Simulation summary

Task: estimate the r2SCAN result for CaIrGaMg (R3m).
Answer: calculated density 6.092 g/cm^3, average nearest-neighbour interatomic distance 2.662 angstrom, a-axis lattice constant 4.453 angstrom, c 15.54 angstrom and average Mg-site bond length (6 nearest neighbors) 2.634 angstrom

Q: What does r2SCAN give for Ga3Al3N2Sb4 (P3m1)?
A: The calculated density is 4.859 g/cm^3, the average nearest-neighbour interatomic distance is 2.308 angstrom, the a-axis lattice constant is 3.989 angstrom, the c is 19.96 angstrom and the average N-site bond length (4 nearest neighbors) is 2.230 angstrom.